According to DD-RSH-CAM with spin-orbit coupling, TeO3 (Pnma, orthorhombic) has a calculated excess of the smallest direct bandgap over the fundamental bandgap at the DD-RSH-CAM level of 0.02 eV.

At the DD-RSH-CAM with spin-orbit coupling level, Zn2GaTaN4 (I-42m, tetragonal) shows a calculated excess of the smallest direct bandgap over the fundamental bandgap at the DD-RSH-CAM level of 0.15 eV.